According to r²SCAN on HSE06 geometries, Ge on Al's site next to Mg on Al's site in wurtzite AlN (P63mc) (charge -1, spin 1/2, about C1 symmetry, nucleus: N with 3 Al at 1.87 to 1.89 Å and 1 Ge at 2.00 Å, 2.0 Å from the atom with the most spin) (remark: this charge is never the stable one) has a quadrupolar coupling constant CQ for nitrogen-14 of 1.46 MHz and a spin density integrated over the atom's Voronoi cell of 0.129 electrons.